DFT results

Hf3GaN2 [P63/mmc], neutral C interstitial, 48-atom cell | GGA-PBEsol | DOS near E$_{F}$ (about ±0.4 eV) 0.366 states/eV per atom
Sr$_{4}$BiTe$_{3}$ [No. 221], substitutional I impurity at the Te site (ITe), 1 in 12 | GGA-PBEsol | DOS near E$_{F}$ (about ±0.4 eV) 0.442 states/eV per atom